Simulation summary

When ordered PbSe0.5Te0.5 in P2/m (P4/mmm order) is calculated with MACE-MPA-0 (machine-learned potential), the E − E(Pm ordering) is 25.07 meV atom⁻¹.
When ordered CdS0.5Se0.5 in Pmc21 (Pmc21 order with 25% unlike pairs) is calculated with DFT (PBE), the E − E(Pm ordering) is 1.345 meV atom⁻¹.
We ran GFN1-xTB (tight binding) on ordered Al0.25In0.25Ga0.5P0.75As0.25 in Imm2 and found that its E − E(Pm ordering) is 0.765 meV atom⁻¹.
We ran vdW-DF2 on Ga4Sb3Bi in P1 (Cm order with 42% unlike pairs) and found that its E − E(Pm ordering) is 0.546 meV atom⁻¹.
When Bi2Sb2Se3STe2 in Cm is calculated with r²SCAN+rVV10 (remark: doubtful: it includes the strain energy of another functional's geometry), the E − E(Pm ordering) is -1.901 meV atom⁻¹.
When ordered Hf0.25Ti0.75Si in Pmc21 is calculated with PET-MAD-S 1.6 (machine-learned potential), the E − E(Pm ordering) is 6.562 meV atom⁻¹.
When W3Mo5N8 in Pmm2 (Pmm2 order with 31% unlike pairs) is calculated with PET-OMat-S (machine-learned potential), the E − E(Pm ordering) is -45.81 meV atom⁻¹.
We ran HSE06 hybrid DFT on ordered Ga0.75Al0.25Sb in P1 (Cm order with 42% unlike pairs) (remark: doubtful: it includes the strain energy of another functional's geometry) and found that its E − E(Pm ordering) is 0.010 meV atom⁻¹.
We ran TPSS on Hf2CN in P2/m (remark: doubtful: it includes the strain energy of another functional's geometry) and found that its E − E(Pm ordering) is -6.317 meV atom⁻¹.
We ran DFT (PBEsol) on ordered Mg0.5Zn0.5O in Pmm2 (P-4m2 order) and found that its E − E(Pm ordering) is -2.066 meV atom⁻¹.
When ordered Sc0.25In0.25Al0.5N in P1 (P1 order with 67% unlike pairs) is calculated with DFT (PBEsol) (remark: doubtful: it includes the strain energy of another functional's geometry), the E − E(Pm ordering) is -6.804 meV atom⁻¹.
We ran HSE06 hybrid DFT on the tantalum niobium oxide TaNbO5 in P1 (P1 order with 67% unlike pairs) (remark: doubtful: it includes the strain energy of another functional's geometry) and found that its E − E(Pm ordering) is -11.07 meV atom⁻¹.
When MoSeTe in Pmmn is calculated with DFT (PBE) (remark: doubtful: it includes the strain energy of another functional's geometry), the E − E(Pm ordering) is -9.942 meV atom⁻¹.
We ran SevenNet-0+D3(BJ) (machine-learned potential) on ordered Mg0.25Zn0.75O in Cc and found that its E − E(Pm ordering) is 0.125 meV atom⁻¹.
When ordered Cd0.25Mg0.25Hg0.5S0.25Te0.75 in Aem2 is calculated with HSE06 hybrid DFT (remark: doubtful: it includes the strain energy of another functional's geometry), the E − E(Pm ordering) is -0.269 meV atom⁻¹.
We ran r2SCAN meta-GGA on ordered Sc0.5Al0.5BN2 in P1 (P1 order with 67% unlike pairs) (remark: doubtful: it includes the strain energy of another functional's geometry) and found that its E − E(Pm ordering) is -294.0 meV atom⁻¹.